DFT results

- YCrGe3 (space group P63/mmc): r2SCAN logarithmic volume derivative of the magnetic moment 1.51, K 85.4 GPa
- Sc9Al3O2 (space group P-3m1): r2SCAN logarithmic volume derivative of the magnetic moment 0.98, K 91.5 GPa
- Sr3FeSn2O9 (space group P-3m1): r2SCAN+U logarithmic volume derivative of the magnetic moment 0.37, K 159 GPa
- CuCr4GeS8 (space group F-43m): r2SCAN logarithmic volume derivative of the magnetic moment 0.60, K 84.8 GPa
- V4MoRu3 (space group Pmmm): r2SCAN logarithmic volume derivative of the magnetic moment 6.36, K 253 GPa
- RhPd9Cu2 (space group P4/mmm): r2SCAN logarithmic volume derivative of the magnetic moment 3.03, K 181 GPa
- La2CoAl4Ge2 (space group I4/mmm): r2SCAN logarithmic volume derivative of the magnetic moment -0.61, K 83.1 GPa
- WCoNi (space group Imm2): r2SCAN logarithmic volume derivative of the magnetic moment 2.32, K 261 GPa
- ZrMn2Ga5 (space group I4/mmm): r2SCAN logarithmic volume derivative of the magnetic moment 1.10, K 97.7 GPa
- Sc3Co8Ga (space group R3m): r2SCAN logarithmic volume derivative of the magnetic moment 1.10, K 140 GPa
- Sr2Rh4SnSb3 (space group P-4m2): r2SCAN logarithmic volume derivative of the magnetic moment 5.11, K 101 GPa
- FeNi3 (space group P63/mmc): r2SCAN logarithmic volume derivative of the magnetic moment 0.44, K 212 GPa
- CuNiCrO4 (space group Imma): r2SCAN+U logarithmic volume derivative of the magnetic moment 0.45, K 188 GPa
- HfCoRhCu (space group Pmmm): r2SCAN logarithmic volume derivative of the magnetic moment 1.92, K 185 GPa
- Ba2FeO4 (space group I4/mmm): r2SCAN+U logarithmic volume derivative of the magnetic moment 0.16, K 102 GPa
- ZrTi2GaN (space group P4/mmm): r2SCAN logarithmic volume derivative of the magnetic moment 4.06, K 161 GPa
- Y2Co3NiP4 (space group P-4m2): r2SCAN logarithmic volume derivative of the magnetic moment 1.50, K 162 GPa
- Mg2Co5B4 (space group Fmmm): r2SCAN logarithmic volume derivative of the magnetic moment 3.04, K 180 GPa
- Y3Ga2 (space group I4/mcm): r2SCAN logarithmic volume derivative of the magnetic moment 0.71, K 64.0 GPa
- Mn8Co (space group I4/mmm): r2SCAN logarithmic volume derivative of the magnetic moment 0.63, K 87.6 GPa
- Ti3S4 (space group C2/m): r2SCAN logarithmic volume derivative of the magnetic moment 0.97, K 93.3 GPa
- MgCoRh2 (space group P4/mmm): r2SCAN logarithmic volume derivative of the magnetic moment 0.28, K 157 GPa
- Y5Zr4 (space group I4/mmm): r2SCAN logarithmic volume derivative of the magnetic moment 3.53, K 52.9 GPa
- Ti2TaPd3 (space group Cmmm): r2SCAN logarithmic volume derivative of the magnetic moment 3.50, K 178 GPa